At the r2SCAN level, monoclinic SnIn2GeO7 (Cm, monoclinic) shows a formation energy of -1.80 eV/atom.
According to LDA, ZnHfF6 (P-31c) (remark: doubtful: it includes the strain energy of another functional's geometry) has a formation energy of -3.40 eV/atom.